Q: What does PBE give for HoTl intermetallic [P4/mmm, No. 123] (remark: 4f moments left out)?
A: The net moment is 0.00 μB per atom.

Q: What does r2SCAN give for Li5Sr8In3 [Pm-3m]?
A: The net moment is 0.00 μB per atom.

Task: estimate the LDA result for SrPb2(PF6)F5 [P1, No. 1].
Answer: net moment 0.00 μB per atom

Task: estimate the r²SCAN+rVV10 result for K2SbAs3Te2 [P-1, No. 2].
Answer: net moment 0.00 μB per atom

Task: estimate the r2SCAN result for cesium yttrium bromide (Cs3YBr6) [P21/c, No. 14].
Answer: net moment 0.00 μB per atom

Q: What does PBE give for Cs3CdCl5 [I4/mcm]?
A: The net moment is 0.00 μB per atom.

Q: What does r2SCAN give for mercury tungsten oxide (Hg3WO6) [R-3, No. 148]?
A: The net moment is 0.00 μB per atom.

Q: What does PBE give for NaCrS2 [P63mc]?
A: The net moment is 0.00 μB per atom.

Task: estimate the r2SCAN result for RbKPa2Si4O14 [Amm2, No. 38].
Answer: net moment 0.00 μB per atom

Task: estimate the r2SCAN result for barium protactinium oxide (Ba4Pa2O9) [P63/mmc, No. 194].
Answer: net moment 0.00 μB per atom

Q: What does r²SCAN+rVV10 give for uranium molybdenum antimonide (U3MoSb5) [P63/mcm, No. 193]?
A: The net moment is 0.49 μB per atom.

Task: estimate the r²SCAN+rVV10 result for potassium gold iodide (KAu2I3) [C2/m, No. 12].
Answer: net moment 0.00 μB per atom

Q: What does r2SCAN give for Sc3CoC4H [Immm, No. 71]?
A: The net moment is 0.00 μB per atom.

Task: estimate the r2SCAN result for manganese iridium arsenide (MnIrAs) [P21/m, No. 11] (remark: the magnetic order is undecided).
Answer: net moment 0.00 μB per atom

Task: estimate the r2SCAN result for Ce3Pd4Si4 [Immm] (remark: the magnetic order is undecided).
Answer: net moment 0.00 μB per atom

Task: estimate the PBE result for BaZn2Sb2 [Pnma].
Answer: net moment 0.00 μB per atom